{"formula": "RaB2O4", "sg": "R3c", "xc": "r²SCAN+rVV10", "total magnetic moment per atom [μB per atom]": 0.00}
{"formula": "Ba3Nb32VO56", "sg": "P1", "xc": "DFT (r2SCAN)", "E_hull (compound itself excluded from the hull) [meV/atom]": 8}
{"formula": "MnFe2Co", "sg": "I4/mmm", "xc": "DFT (r2SCAN)", "formation energy per atom [eV per atom]": 0.04}
{"formula": "beryllium molybdate (BeMoO4)", "sg": "I-4", "xc": "DD-r²SCANH with spin-orbit coupling", "calculated band gap [eV]": 7.78}
{"formula": "Mn4Ni9Hg6", "sg": "P4/m", "xc": "DFT (r2SCAN)", "total magnetic moment per atom [μB per atom]": 1.06}
{"formula": "NH4KC2O4·H2O", "sg": "P-1", "xc": "hybrid DFT (HSE06)", "calculated band gap [eV]": 5.18}
{"formula": "Ti7TaC8", "sg": "Fm-3m", "xc": "DFT (r2SCAN)", "average volume per atom [Å^3/atom]": 10.3}
{"formula": "TaPt5Si", "sg": "P4/mmm", "xc": "DFT (r2SCAN)", "bulk modulus K [GPa]": 259}
{"formula": "CsIr4Ge3", "sg": "P4/mmm", "xc": "r²SCAN+rVV10", "total magnetic moment per atom [μB per atom]": 0.00}
{"formula": "ScTaAl2(203)", "sg": "P4/mmm", "xc": "DFT (r2SCAN)", "E_vac − EF [eV]": 4.05}
{"formula": "NbSCl", "sg": "Pmmn", "xc": "vdW-DF3-opt2", "formation energy per atom [eV per atom]": -1.33}
{"formula": "CsGa3Te4", "sg": "Pbam", "xc": "r²SCAN+rVV10", "formation energy per atom [eV per atom]": -0.63}
{"formula": "ordered Ge0.5Si0.5O2", "sg": "C2/c", "case": "compare: mixture", "xc": "DFT (PBEsol)", "electronic band gap from the PBE functional revised for solids (PBEsol) [eV]": 4.07}
{"formula": "YAcO3", "sg": "Pnma", "xc": "hybrid DFT (HSE06)", "calculated minimum vertical gap between the valence and conduction bands [eV]": 6.03, "theoretical density [g/cm3]": 7.61, "E_hull (compound itself excluded from the hull) [meV/atom]": 0}
{"formula": "NaNi2AlO6", "sg": "P2/m", "xc": "r²SCAN+U+rVV10", "calculated band gap [eV]": 1.93}
{"formula": "Ba3Cd2As2S2", "sg": "R-3m", "case": "neutral Va_S", "xc": "r²SCAN+rVV10", "net magnetic moment of the vacancy supercell relative to the pristine supercell [μB]": 0.91}
{"formula": "Sc2AuB3", "sg": "P-3m1", "xc": "DFT (r2SCAN)", "average volume per atom [Å^3/atom]": 12.4}
{"formula": "ReAlGe(001)", "sg": "Cmcm", "xc": "the study of a molecule's splitting in DFT (r²SCAN, on a path from the gas that only a learned potential relaxed)", "remark": "on (001)", "energy barrier for dissociating gaseous H2 on the surface (r²SCAN) [eV]": 0}
{"formula": "CoWTe4", "sg": "Pmn21", "xc": "DFT (r2SCAN)", "formation energy per atom [eV per atom]": -0.02}
{"formula": "RhV3O9", "sg": "P63/mmc", "xc": "DFT (r2SCAN)", "formation energy per atom [eV per atom]": -2.17}
{"formula": "NaLaSi2Te2O12", "sg": "P312", "xc": "r²SCAN+rVV10", "total magnetic moment per atom [μB per atom]": 0.00}
{"formula": "Rb2CaSnO4", "sg": "I-4", "xc": "hybrid DFT (HSE06)", "calculated band gap [eV]": 4.39}
{"formula": "Hf3ZrC3N", "sg": "Pm-3m", "xc": "DFT (r2SCAN)", "bulk modulus K [GPa]": 253}
{"formula": "ordered K0.5Na0.5BTeO5", "sg": "C2", "xc": "DFT (r2SCAN)", "total magnetic moment per atom [μB per atom]": 0.00}
{"formula": "Pd3AlTaSe4", "sg": "P-43m", "xc": "DFT (r2SCAN)", "total magnetic moment per atom [μB per atom]": 0.00}
{"formula": "CsBa2Ta3O10", "sg": "P4/mmm", "xc": "DFT (r2SCAN)", "average volume per atom [Å^3/atom]": 15.6}
{"formula": "GdHfTaO6", "sg": "P21/c", "case": "elements: metals", "xc": "DFT (r2SCAN)", "lowest energy change on exchanging the positions of two dissimilar atoms [eV]": 0.09}
{"formula": "lithium borocarbide (LiBC)", "sg": "P63/mmc", "xc": "HSE06+D3", "calculated band gap [eV]": 1.65}
{"formula": "Sc2ZrGe3", "sg": "Pnma", "xc": "DFT (r2SCAN)", "shear elastic modulus [GPa]": 65, "Young modulus [GPa]": 163}
{"formula": "Mo6Zn3GeN2", "sg": "R32", "xc": "DFT (r2SCAN)", "theoretical density [g/cm3]": 9.28, "cohesion energy [eV per atom]": 4.46, "density of states at the Fermi energy [per eV per atom]": 0.735}
{"formula": "Cu9Mg2InSn4Te16", "sg": "P-4", "xc": "r²SCAN+rVV10", "total magnetic moment per atom [μB per atom]": 0.00}
{"formula": "TiCo7Ga16", "sg": "I4/mmm", "xc": "DFT (r2SCAN)", "highest magnetic moment on any atom [μB]": 1.14, "magnetization [T]": 0.11, "magnitude of the spin polarisation P at the Fermi energy [%]": 21}